First-principles data

Within RPBE-D3//r²SCAN+rVV10, hydroxylated anatase TiO<sub>2</sub>(001) (4.7 terminal OH per nm²) with adsorbed CH<sub>2</sub> (coverage 0.78 per nm², reacted: CH3 (with H from the surface, on O)) (remark: not checked against measurements; the real surface's reconstruction is left out; other products may be lower) is found to have an adsorption energy with surface reaction, referenced to the gas-phase molecule (exothermic negative) of -3.70 eV.

Within DFT (PBEsol), an interstitial phosphorus atom (P<sub>i</sub>) in NiAl in #221 (remark: not checked against measurements; may not be converged with the cell's size; may depend on the cell's size) is found to have a formation energy above that of the most favorable P site, at the Ni-rich extreme where the formation energy of a native defect falls to zero of 4.20 eV, a formation energy above that of the most favorable P site, at the Al-rich extreme where the formation energy of a native defect falls to zero of 3.20 eV and a ΔE<sub>f</sub> relative to the most stable P site (midpoint chemical potentials) of 3.70 eV.

Within rev-vdW-DF2, Zn substituting for one Ti atom at a depth of 4.2 Å in Al-terminated γ-TiAl(110) (indices given with respect to the four-atom unit cell) is found to have a Zn height above the topmost atoms of the clean surface of -4.14 Å, an off-site displacement of Zn of 0.01 Å, a shortest Zn–Ti distance of 2.73 Å, a shortest Zn–Al distance of 2.84 Å, a Bader charge on Zn of -0.70 e and a maximum displacement of the host atoms of 0.10 Å.

the Al<sub>3</sub>Sc(111)/O-terminated α-quartz SiO<sub>2</sub>(0001) coincidence interface with Cl substituted on Al sites (Γ = 1/0.87 atoms/nm², 3:4 interface supercell, twisted by 30°, SiO<sub>2</sub> lattice strained 1.7% and 1.7%) was studied in RPBE (remark: not checked against measurements; an idealized interface, with no sites tried inside the SiO2; the partner has distorted; a lower structure may exist), where its E<sub>seg</sub>,min (from a substitutional site in bulk Al<sub>3</sub>Sc, negative if bound) equals -3.49 eV.

(2,4-dimethylpentadienyl)(ethylcyclopentadienyl)ruthenium adsorbed on a full inhibitor layer of pyridine (bound by pyridine → C5H4N* + ½ H2; 4.5 per nm²) on pristine (100) surface of TiN (in-plane cell area 1.78 nm², pressure of the gas 10 Pa) was studied in transition-state theory on r²SCAN+rVV10 (remark: not checked against measurements; with estimated vibrations), where its log10 of the equilibrium fractional coverage by the intact molecule at 250 °C, ignoring reactions equals -9.7.

The reaction O-H* + TiI4 → O-TiI3* + HI on methylated amorphous SiO2 (a model of SiOCH), with 2.8 Si-CH3 and 1.4 OH per nm² (1.45 nm² cell) was studied in r²SCAN+rVV10 (remark: one patch of a glass that a learned potential made; the slab may have a lower form), where its r(Ti–O) for the bond formed, product structure equals 1.76 Å.

Within HSE06 on r²SCAN+rVV10 geometries, 2H-MoSe<sub>2</sub> (space group P63/mmc) doped with 2.0×10²¹ cm⁻³ arsenic occupying 6.25% of the selenium sites (layered bulk, periodic dopants (q = 0), undoped r2SCAN+rVV10 cell, w/o SOC) (remark: this method missed its lab check) is found to have a hole optical mass from rigid-band filling of the pure host to the same carrier concentration of 0.971 mₑ and a bare plasma energy for the same number of holes in the rigid bands of the undoped host of 1.69 eV.

Within rev-vdW-DF2, SiCl<sub>2</sub> on the (111) surface of rhodium is found to have a nearest surface Rh distance from adsorbate Cl of 2.51 Å, a nearest surface Rh distance from adsorbate Si of 2.28 Å and a maximum Cl–Si bond distance in the adsorbate of 2.19 Å.

the reaction CoI(CO)<sub>3</sub>(g) + e⁻ → CoI(CO)<sub>2</sub>(g) + CO⁺(g) + 2e⁻ was studied in ωB97M-V//ωB97X-D3(BJ) (remark: not checked against measurements; a ground state's spin is unsure), where its thermodynamic threshold energy at 0 K equals 15.06 eV.

Within LAK + Boltzmann transport with a constant mean free path, ScNiB<sub>4</sub> in #55 (r2SCAN-relaxed structure, c < a < b) (remark: not checked against measurements) is found to have a transverse ordinary magnetoresistance Δρ/ρ<sub>0</sub> (three-axis mean, B × mean free path = 100 T·nm) of 2.6 %, a transverse ordinary magnetoresistance Δρ/ρ<sub>0</sub> (three-axis mean, B × mean free path = 1000 T·nm) of 61 %, a three-axis-averaged longitudinal orbital magnetoresistance at Bλ = 100 T·nm of 1.4 % and a three-axis-averaged longitudinal orbital magnetoresistance at Bλ = 1000 T·nm of 24 %.

interfacial Ru in the Cu(111)/N-TiN(111) coincidence interface (N-terminated TiN) (Γ = 1/0.66 atoms/nm², 4:3 interface supercell, twisted by 30°, TiN lattice strained -2.4% and -2.4%) was studied in RPBE (remark: the same calculation in r2SCAN missed its lab check; an idealized interface, with no sites tried inside the TiN; the two sides sheared, so it depends on the coverage), where its effect of solute on work of separation, per solute atom, Rice-Wang (positive = cohesion-enhancing, negative = embrittling), Cu-side fracture surface carrying the solute equals 0.48 eV.

Within HSE06 on r²SCAN+rVV10 geometries, vacancy-compensated La-doped Pca2₁ Hf<sub>0.5</sub>Zr<sub>0.5</sub>O<sub>2</sub>, La on 6.25% of cation sites and vacancies on 1.56% of O sites ((111) layer under equibiaxial strain of +1%, one Hf<sub>15</sub>Zr<sub>15</sub>La<sub>2</sub>O<sub>63</sub> special quasi-random cell, domain-wall-free switching through Pbcm with oxygen displaced across the cation layers) (remark: not checked against measurements) is found to have a ΔE<sub>sw</sub> (switching barrier) of 167.5 meV per formula unit.

Within PBE0-D3(BJ), gaseous MoO2HBr is found to have a Mo-O bond length (central atom to ligand) of 1.662 Å, a Mo-H bond length (central atom to ligand) of 1.707 Å, a Mo-Br bond length (central atom to ligand) of 2.391 Å, an IAO charge on the central Mo of 1.47 e and an atoms-in-molecules (AIM) charge of the central Mo atom of 2.32 e.

The antiphase boundary on (110) in InP in F-43m (after sliding sideways from the ideal structure) was studied in DFT (r2SCAN), where its expansion normal to the fault plane equals 0.01 Å.

Within r²SCAN+rVV10, Zr(NEtMe)4 adsorbed on Si(100)-(2×1), with one OH and one H on each dimer, and every OH on the same side of the row (coverage 0.42 per nm², intact) (remark: at best metastable, as a reacted form is lower in r2SCAN+rVV10) is found to have a net Bader charge of the adsorbate of 0.14 e and an E<sub>vac</sub>(after adsorption) − E<sub>vac</sub>(before adsorption) of -0.21 eV.

A free-standing 1.15 nm thick (111) film of Al in #225 (5 atomic layers thick, top surface covered by an ordered fluorine overlayer at 7.3 atoms nm⁻², T = 300 K, current ∥ [1-21]) was studied in PBEsol on rescaled r²SCAN geometries (remark: not checked against measurements), where its ballistic conductance per unit width equals 17.1 G₀/nm, its ballistic conductance per unit cross-sectional area equals 1.14 ×10¹⁵ S/m², its (G<sub>bal</sub>/A)/(G<sub>bal</sub>/A)_bulk equals 0.763, its relative conductivity σ/σ<sub>bulk</sub> (constant-τ approximation, same τ for both) equals 0.559 and its ballistic conductance normalised by that of the bare film for the same transport direction equals 0.809.

Within transition-state theory on r²SCAN+rVV10, H2 adsorbed on amorphous Ta2O5 with 4.7 OH per nm², carrying the product of Mo(CO)6 → Mo(CO)5* + CO (1.27 nm² cell, gas at 10 Pa) (remark: not checked against measurements; one patch of a glass that a learned potential made; the slab has a lower form) is found to have a log10 of the equilibrium fractional coverage by the intact molecule at 250 °C, ignoring reactions of -7.2.

Within HSE06-D3(BJ)//r²SCAN+rVV10 with a ωB97M-V cluster correction, the reaction N-SiH2(NEt2)* + NH2 → N-SiH(NEt2)* + NH3 (hydrogen abstraction by a radical; following N-H* + SiH2(NEt2)2 → N-SiH2(NEt2)* + HNEt2; the grafted Si is bonded to one NH of the surface) on NH<sub>2</sub>/NH-terminated β-Si<sub>3</sub>N<sub>4</sub>(0001) (6.0 and 6.0 nm⁻², respectively) (cell area 1.50 nm²) (remark: not checked against measurements) is found to have a net energy change from isolated reactants to isolated products of -0.78 eV, an energy of reaction with all products still adsorbed, relative to the isolated reactants of -1.07 eV and a desorption energy of the gaseous byproduct of 0.29 eV.

η2-CuAl (r²SCAN geometry, b < c < a setting) was studied in PBEsol + Boltzmann transport with a constant mean free path (remark: not checked against measurements), where its transverse ordinary magnetoresistance Δρ/ρ<sub>0</sub> (three-axis mean, B × mean free path = 100 T·nm) equals 1.8 %, its transverse ordinary magnetoresistance Δρ/ρ<sub>0</sub> (three-axis mean, B × mean free path = 1000 T·nm) equals 35 %, its three-axis-averaged longitudinal orbital magnetoresistance at Bλ = 100 T·nm equals 0.95 % and its three-axis-averaged longitudinal orbital magnetoresistance at Bλ = 1000 T·nm equals 18 %.

Within ωB97M-V//r²SCAN+rVV10, the reaction O-H* + Hf(OiPr)4 → O-Hf(OiPr)3* + iPrOH (first ligand exchange) on hydroxylated monoclinic HfO2(-111), with 2.3 terminal OH and 2.3 bridging OH per nm² (1.31 nm² cell) (remark: not checked against measurements) is found to have a pre-reaction adsorption energy, negative when bound of -4.38 eV, an E(separated products) − E(separated reactants) of -3.39 eV, an E(adsorbed products) − E(separated reactants), before desorption of -3.78 eV and a desorption energy E<sub>des</sub> (gaseous product) of 0.39 eV.

Within RPBE//rev-vdW-DF2, an adlayer of CN on Ru(10-15) (1.35 nm² cell) (remark: the surface itself rearranges) is found to have an integral formation energy per adsorbate at 11.8 nm⁻² coverage, vs. CH<sub>4</sub>(g), NH<sub>3</sub>(g) and H<sub>2</sub>(g) of 2.86 eV, an integral formation energy per adsorbate at 14.8 nm⁻² coverage, vs. CH<sub>4</sub>(g), NH<sub>3</sub>(g) and H<sub>2</sub>(g) of 3.22 eV and an integral formation energy per adsorbate at 15.5 nm⁻² coverage, vs. CH<sub>4</sub>(g), NH<sub>3</sub>(g) and H<sub>2</sub>(g) of 3.26 eV.

Within DFT (r2SCAN), an O atom (bonded to 2 Ga and 1 Zn at 1.84 to 2.01 Å) in amorphous gallium zinc oxide with an atomic Ga:Zn ratio of 5:1 (quenched, defect-free, sample ID 2) (remark: such values missed their lab check; a learned potential made the glass) is found to have a C_Q(¹⁷O) of 5.67 MHz and an EFG tensor asymmetry of 0.41.

Within RPBE//rev-vdW-DF2, the reaction Al(CH3)3F* → Al(CH3)2F* + CH3* on Al-terminated RuAl(100) (remark: this method puts whole depositions too far uphill) is found to have a surface reaction energy ΔE, each adsorbate in its own cell of -0.45 eV.

Within DFT (r2SCAN), an O atom (neighbours Ga at 1.88 Å (which has 4 O), In at 2.06 Å (5 O), Ga at 2.17 Å (4 O); 2.84 Å from the defect) at an O vacancy holding one H (charge +1; as H on metal; the missing O was bonded to 1 In and 2 Ga; nearest metals Ga at 1.8 Å, Ga at 2.2 Å, In at 2.5 Å, Ga at 2.8 Å and In at 3.6 Å) in amorphous In-Ga oxide (In:Ga = 1:1) (remark: not checked against measurements; a learned potential made the glass; without the cell's charged background, about 0.2 eV higher per unit of positive charge; with the core hole its sign may differ) is found to have an O 1s BE shift (initial state only) vs. mean O BE of the defect-free film of -0.14 eV and a defect-induced initial-state shift in the O 1s binding energy of the same atom of -0.32 eV.

CaAg in #63 was studied in TASK (remark: not checked against measurements), where its areal ballistic conductance for transport normal to the (111) plane equals 0.571 ×10¹⁵ S/m² and its orientation-averaged ballistic conductance per unit area equals 0.546 ×10¹⁵ S/m².

Pb_i in amorphous SiO<sub>2</sub> (q = +2, average of the lowest-energy sites of the cells) was studied in DFT (r2SCAN) (remark: this method missed its lab check; a learned potential made the glass), where its d<sub>min</sub>(Pb–X), X = any neighbouring atom equals 2.53 Å.

Palladium incorporated on the silicon sublattice (Pd<sub>Si</sub>) in sinoite (Si<sub>2</sub>ON<sub>2</sub>) was studied in hybrid DFT (HSE06) (remark: less sure for a partly filled d or f shell; the host's gap may be too narrow), where its ε(2-/3-) − E<sub>v</sub> equals 5.00 eV, its E<sub>c</sub> − ε(2-/3-) equals 1.59 eV, its ε(3-/4-) − E<sub>v</sub> equals 5.52 eV and its E<sub>c</sub> − ε(3-/4-) equals 1.07 eV.

Within DFT (r2SCAN), an O atom (bonded to 2 In and 1 Ga; 2.52 Å from the defect) at an O vacancy (charge 0; the missing O was bonded to 1 In and 2 Zn; nearest metals In at 1.7 Å, Zn at 1.7 Å, Zn at 2.9 Å, Ga at 3.1 Å and Ga at 3.3 Å) in InGaZnO<sub>4</sub> in a low-density amorphous state at 5.24 g/cm³ (remark: not checked against measurements; a learned potential made the glass; with the core hole its sign may differ) is found to have an O 1s BE shift (initial state only) vs. mean O BE of the defect-free film of -0.17 eV and a defect-induced initial-state shift in the O 1s binding energy of the same atom of -0.04 eV.

Within DFT (r2SCAN), the extrinsic stacking fault on (111) in Ir in #225 (remark: rough) is found to have an expansion normal to the fault plane of 0.01 Å.

Within PBE0-D3(BJ)//ωB97X-D3(BJ), cleavage of the OsF<sub>4</sub>–F bond in gas-phase OsF<sub>5</sub> (remark: not checked against measurements; a ground state's spin is unsure) is found to have a dissociation energy at 0 K of 3.11 eV.

wurtzite Ga<sub>0.75</sub>Sc<sub>0.25</sub>N alloyed with Al at 50% of the cation sites (fully relaxed, single Al<sub>24</sub>Sc<sub>12</sub>Ga<sub>12</sub>N<sub>48</sub> SQS) was studied in DFT (PBEsol) (remark: the same calculation in r2SCAN+rVV10 missed its lab check), where its ε<sub>xx</sub>^∞ (x ⊥ c) equals 5.50 and its ε<sub>∞</sub>,∥ equals 5.74.

Within scalar-relativistic r²SCAN, the isolated neutral O–La diatomic system (interaction energy as a fraction of the bare internuclear repulsion, lowest state identified) (remark: not checked against measurements; r2SCAN's free La atom has a configuration that isn't the lowest in CCSD(T)) is found to have a screening function at an interatomic distance of 0.8 Å of 0.0221, a screening function at an interatomic distance of 0.9 Å of 0.0144, a screening function at an interatomic distance of 1 Å of 0.00881, a screening function at an interatomic distance of 1.1 Å of 0.00498, a screening function at an interatomic distance of 1.2 Å of 0.00240 and a screening function at an interatomic distance of 1.3 Å of 0.000688.